Calculated properties

Cs1 In1 S2 (space group R-3m) by GGA-PBEsol => lowest optical-branch frequency at the BZ center (negative for an imaginary mode) 55.10 1/cm
La1 Lu1 Mg2 (space group Fm-3m) by GGA-PBEsol => formation energy per atom -0.06 eV per atom